Computed values

formula & functional & remark & adatom adsorption energy E$_{ads}$ (gas-phase atom as zero, negative if bound) [eV] \\
\hline
a single Cu adatom on one layer of pseudomorphic Mo on Ru(0001) & PBEsol & the same calculation in r2SCAN+rVV10 missed its lab check on metal adatoms; the added element's arrangement is assumed & -3.872 \\